When a neutral Ga-on-Pt antisite in Ti3Pt2Ga (space group P4/mmm) (24-atom cell) is calculated with DFT (r2SCAN), the density of electronic states g(E) within roughly 0.4 eV on either side of the Fermi level is 0.876 states/eV per atom.
When the (11-20) surface of Pb2CdSTe2 (space group P-3m1) (13.0 Å film) is calculated with hybrid DFT (HSE06) (remark: doubtful: the cells may differ in a second way, such as a distortion that only some of them made, so their differences needn't come from the stated change), the surface energy per unit area is 0.16 J/m^2.
We ran r2SCAN+D3(BJ) on Hf2ZrTiSe8 (space group P2/m) and found that its calculated minimum direct band gap is 0.419 eV.
When Ni incorporated on the Cr sublattice (site 1 of 3) in triclinic Cr5TlSe8 (space group #2) (substituted fraction x = 1/10) is calculated with DFT (r2SCAN), the total spin magnetic moment of the cell is 28 μ_B and the maximum spin magnetic moment on a single atom is 3.099 μ_B.
When Fe6Ga (space group C2/m) is calculated with DFT (PBEsol), the density of electronic states g(E) within roughly 0.4 eV on either side of the Fermi level is 0.947 states/eV per atom, the degree of spin polarisation around E_F is 6.12 % and the maximum spin magnetic moment on a single atom is 2.280 μ_B.
Measurements on undoped Li2O (Fm-3m) find a band gap of 8.0 eV (single crystal). We ran hybrid DFT (HSE06) on P substituting for O in Li2O (space group P42/mnm) (1 in 8) and found that its calculated largest energy gap near the Fermi level is 1.059 eV, its calculated energy of the lowest unoccupied state relative to the highest occupied state is 0.919 eV, its total spin magnetic moment of the cell is 1 μ_B and its maximum spin magnetic moment on a single atom is 0.438 μ_B.
We ran DFT (LDA) on monoclinic In2SrBa2As4 (010) (space group #12) (4.3 Å thick film) and found that its electron affinity χ is 2.39 eV.
We ran DFT (r2SCAN) on BaOsRhP2 (space group I-4m2) and found that its density of electronic states g(E) within roughly 0.4 eV on either side of the Fermi level is 0.354 states/eV per atom.
When Cl incorporated on the Si sublattice in cubic Mg2Si (substituted fraction x = 1/16) is calculated with vdW-DF (remark: doubtful: it includes the strain energy of another functional's geometry), the energy of substitution is -0.40 eV.
We ran GW (G0W0@PBEsol) on orthorhombic Pt3MgO6 (space group #65) and found that its calculated largest energy gap near the Fermi level is 1.177 eV and its calculated energy of the lowest unoccupied state relative to the highest occupied state is 1.177 eV.
We ran hybrid DFT (HSE06) on tetragonal GaInPd9Ta (space group #139) and found that its density of electronic states g(E) within roughly 0.4 eV on either side of the Fermi level is 0.223 states/eV per atom.
We ran DFT (r2SCAN) on a neutral vacant W site (next to 4 Nb and 4 W) in cubic W3Nb (space group #225) (in the tungsten-rich limit, using a cell of 32 atoms) and found that its ΔE_f is 3.77 eV.